gaseous Sb(NH2), name: amidoantimony | r2SCAN-D4//ωB97X-D3(BJ) (remark: not checked against measurements; a ground state's spin is unsure) | IP_vert: 7.60 eV | first adiabatic ionization energy: 7.40 eV | vertical electron affinity (VEA): 0.83 eV | EA (adiabatic): 0.91 eV
interstitial H in amorphous In-Ga-Zn oxide (In:Ga:Zn = 5:1:6), 162-atom sample no. 6 | r2SCAN + transition-state theory (remark: a learned potential made the glass; not checked against measurements) | H/D diffusivity ratio, DH/DD, at 100 °C: 2.1 | H/D diffusivity ratio, DH/DD, at 200 °C: 1.7 | H/D diffusivity ratio, DH/DD, at 300 °C: 1.6 | H/D diffusivity ratio, DH/DD, at 400 °C: 1.5
Pt (Fm-3m), interstitial N, under 1 bar of N2, if no compound forms | r2SCAN (remark: this method missed its lab check on heats of solution; run without spin, though r2SCAN would give the crystal moments) | log10 of the nitrogen solubility (atoms per host atom) at 100 °C: -31.3 | log10 of the nitrogen solubility (atoms per host atom) at 400 °C: -19.3 | log10 of the nitrogen solubility (atoms per host atom) at 800 °C: -13.7
β-triniobium octabromide | rev-vdW-DF2 (remark: not checked against measurements; open d shells are described poorly without a U) | harmonic formation enthalpy at 298 K relative to solid Nb and gaseous Br2 at 1 bar: -1.175 eV/atom